Computed values

CoPt, thin (11-20)-oriented layer, thickness ≈ 8 Å, indexed as {110} in the underlying cubic cell, Ni substituted for the outermost Co by r2SCAN meta-GGA → magnetic moment 1.04 Bohr magnetons per atom
CrCo<sub>3</sub>O<sub>8</sub> in R-3m, 2D sheet, 1-layer-thick film by DFT-LDA → magnetic moment 0.22 Bohr magnetons per atom
hexagonal FeTe in P63/mmc, (11-20) surface, 4.0 Å film by DFT (PBEsol) → magnetic moment 0.73 Bohr magnetons per atom
MnFe in Pm-3m, (110) surface, 3.9 Å film by DFT-LDA (remark: doubtful) → magnetic moment 0.70 Bohr magnetons per atom
vacancy-ordered double perovskite cesium hexachloromolybdate(IV) in Fm-3m, (111)-oriented surface, 6.1 Å thin film by DFT (PBE) → magnetic moment 0.22 Bohr magnetons per atom
PdNi in R-3m, (11-20) surface, 4.0 Å film by DFT-LDA → magnetic moment 0.57 Bohr magnetons per atom
CrGeTe<sub>2</sub> in Pnnm by HSE06 hybrid DFT → magnetic moment 1.01 Bohr magnetons per atom
CoCu (11-20) surface in P-6m2, 3.7 Å thin film by DFT (PBEsol) → magnetic moment 0.94 Bohr magnetons per atom